Calculated properties

gaseous InBr3⁺, doublet, cation of: indium tribromide by ωB97X-D3(BJ) -> shortest In–Br bond length (central atom to ligand) 2.346 angstrom, longest center-to-ligand In–Br distance 2.484 angstrom, Br-In-Br bond angle (min.) 73 °, largest ∠Br–In–Br 144 °